formula & system & method & r(Ti-N), bond formed, in the product geometry [Å] \\
\hline
TiN(111) capped by a complete NH layer occupying the next N layer's sites & reaction N-TiF3* + NH3 → N-TiF2(NH2)* + HF (co-reactant's ligand exchange; following N-H* + TiF4 → N-TiF3* + HF; the grafted Ti is bonded to one N of the surface), in-plane supercell area 0.93 nm² & r2SCAN+rVV10 & 1.91 \\